(2 2 1) Au1 Re1 Ta6 surface (Pm3̄, no. 200) | r2SCAN meta-GGA | surface energy σ 2.96 J/m^2
Cr3 Ni1 O6 (R3, no. 146) | r2SCAN+U | formation energy from the elements -2.03 eV per atom
Ge2 La2 Pd1 (I4₁/amd, no. 141) | GGA-PBEsol | formation energy from the elements -0.89 eV per atom
Ga3 La1 O3 (P2₁, no. 4) | r2SCAN meta-GGA | volume 14.5 Å3/atom
Ag3 Nb1 Ni1 O5 (P1̄, no. 2) | r2SCAN+U | ρ 6.88 g/cm^3 | energy relative to the most stable decomposition products 20 meV per atom
Ag2 S3 Sn1 Zn1 (Cc, no. 9) | r2SCAN+rVV10 | net spin moment 0.00 μB/atom
LaYGa2O6 (Pmn21) | r2SCAN meta-GGA | volume 11.4 Å3/atom
Co1 Fe1 Pd3 Sn4 Ti4 (P4₂mc, no. 105), double counting: fixed, bands: r2scan, kelvin: 600 | r2SCAN+DMFT at 600 K with a fixed double counting | DMFT magnetic-ion character of the band-edge states (lesser of the two edge values, 0 if there is no gap or a broad band defines it) 0.00 %